Simulation summary

Calculations on the homogeneous gas-phase protolytic reaction between IrH(CO)4 and HI producing IrI(CO)4 and H2 with ωB97X-D3(BJ) yield an Ir-I distance (new bond, first product) of 2.68 Å, a Mayer bond order of the new Ir-I bond in the first product of 0.69, a q_Hirshfeld(Ir) in product 1 of 0.02 e, a newly formed H–H bond length in the second product of 0.76 Å and a MBO of the newly formed H–H bond in the second product of 1.00.